r²SCAN+rVV10 gives the reaction O-H* + Ta(NMe2)5 → O-Ta(NMe2)4* + HNMe2 (Ta(NMe2)5 = pentakis(dimethylamido)tantalum) on amorphous SiO₂ with 4.1 OH per 100 Å² of surface (1.45 nm² supercell) (remark: one patch of a glass that a learned potential made; the slab has a lower form) a Bader charge of the reacting O atom at the transition state of -1.55 e, a Bader charge of the reacting H atom at the transition state of 0.60 e, a Bader charge of the reacting Ta atom at the transition state of 2.64 e and a Bader charge of the reacting N atom at the transition state of -1.23 e.
r²SCAN+rVV10 predicts that the reaction O-H* + ZrCl4 → O-ZrCl3* + HCl (first ligand exchange) on amorphous HfO₂ with 6.7×10¹⁴ OH/cm² (1.19 nm² surface cell) (remark: one patch of a glass that a learned potential made; the saddle may be that of another motion) has a Bader charge of the reacting O atom at the transition state of -1.23 e, a Bader charge of the reacting H atom at the transition state of 0.35 e, a Bader charge of the reacting Zr atom at the transition state of 2.48 e and a Bader charge of the reacting Cl atom at the transition state of -0.36 e.
r²SCAN+rVV10 predicts that the reaction [C3H7O]* + Mo(CO)6 → [C3H7O]Mo(CO)5* + CO at a full inhibitor layer of isopropanol (bound by iPrOH + OH* → C3H7O* + H2O; 3.6 per nm²) on amorphous Al₂O₃ with 7.2 OH per 100 Å² of surface (1.11 nm² supercell) (remark: one patch of a glass that a learned potential made; the slab has a lower form) has a Bader charge of the reacting O atom at the transition state of -1.37 e, a Bader charge of the reacting Mo atom at the transition state of 1.44 e and a Bader charge of the reacting C atom at the transition state of 1.16 e.
r²SCAN+rVV10 predicts that the reaction O-H* + WCl5 → O-WCl4* + HCl on Cu2O(100) with 5.6 bridging OH per nm² (a model of copper's native oxide) (1.43 nm² cell) has a Bader charge of the reacting O atom at the transition state of -1.16 e, a Bader charge of the reacting H atom at the transition state of 0.45 e, a Bader charge of the reacting W atom at the transition state of 2.18 e and a Bader charge of the reacting Cl atom at the transition state of -0.47 e.
r²SCAN+rVV10 predicts that the reaction O-H* + Hf(MeCp)2Me2 → O-Hf(MeCp)2Me* + CH4 (Hf(MeCp)2Me2 = dimethylbis(methylcyclopentadienyl)hafnium) on OH- and NH-terminated β-Si₃N₄(0001) (6.0 OH/nm², 6.0 NH/nm²) (1.50 nm² supercell) (remark: the slab has a lower form) has a Bader charge of the reacting O atom at the transition state of -1.53 e, a Bader charge of the reacting H atom at the transition state of 0.45 e, a Bader charge of the reacting Hf atom at the transition state of 2.17 e and a Bader charge of the reacting C atom at the transition state of -0.49 e.